formula & space group & case & theory & remark & result \\
\hline
Ba2CPNIBr & No. 6 & - & MACE-MPA-0 (machine-learned potential) & - & heat of formation -1.2 eV/atom \\
Ga4Hg3PdBa2 & No. 115 & lattice fixed to that of Ba2PdAu3Ga4 & r2SCAN & - & computed band gap Eg 0.0 eV \\
InAl6As3Sb4 & R3m & - & HSE06 & - & computed direct band gap 0.568 eV \\
Co8Fe & No. 139 & -2% axial strain in the [110] direction & PBEsol & - & a-axis lattice constant 7.337 angstrom; unit-cell parameter c 3.501 angstrom; density 9.294 g cm⁻³; average distance from each atom to its closest neighbor 2.420 angstrom; d_min(Co–first shell) 2.410 angstrom; distance from cobalt to the furthest atom in its first coordination sphere 2.495 angstrom \\
CuPdPtRu & No. 216 & - & r2SCAN & - & net magnetic moment μ 0.8 μB/atom \\
GaScYLaC & No. 47 & - & PBEsol & - & average DOS within approximately ±0.4 eV of the Fermi level 0.563 states/eV per atom \\
C4F6 & No. 166 & - & r2SCAN+D3(BJ) & without LO-TO splitting & maximum zone-center phonon frequency (no LO-TO splitting) 2387 cm-1 \\
N & P63/mmc & at 0.5 GPa & r2SCAN+D3(BJ) & - & me* 1.50 m_e \\
SnRb2Se2O8 & No. 166 & - & WC & - & cell volume per atom 16 Å³ per atom \\
LaAuTe2 & Pc & - & MS2 & doubtful: it includes the strain energy of another functional's geometry & heat of formation -0.9 eV/atom \\
rock salt titanium carbide & No. 225 & - & PBEsol+DMFT & - & largest screened d-shell local moment in the paramagnetic phase 0.031 Bohr magnetons; maximum equal-time d-shell moment 1.484 Bohr magnetons; ratio of the quasiparticle effective mass to the band mass 1.037 \\
C12H12I4CuN2 & P-1 & - & BEEF-vdW & doubtful: a missing or small moment may come from starting with too little spin, or none & average DOS within approximately ±0.4 eV of the Fermi level 0.148 states/eV per atom \\
Ag4HF3 & No. 221 & - & GW (G0W0@r2SCAN) & - & computed direct band gap 1.841 eV \\
Sn6Mn & No. 63 & 3 GPa & PBEsol+DMFT & - & largest screened d-shell local moment in the paramagnetic phase 3.336 Bohr magnetons; maximum equal-time d-shell moment 3.524 Bohr magnetons \\
HgZnMg4As4 & No. 156 & -4.5% strain along [0001], no Poisson relaxation & PBEsol & - & E_onset (α = 10 μm⁻¹) 1.385 eV; reflectivity at 589 nm 44.26 %; index of refraction at 589 nm 4.587; k (589 nm) 1.305; index of refraction at 193 nm 0.915; k (193 nm) 2.490 \\
Cu3Pt4Co & No. 139 & - & PBEsol+SOC & - & average DOS within approximately ±0.4 eV of the Fermi level 1.025 states/eV per atom; largest local magnetic moment (spin contribution) 1.921 Bohr magnetons; maximum on-site orbital magnetic moment (absolute value) 0.073 Bohr magnetons \\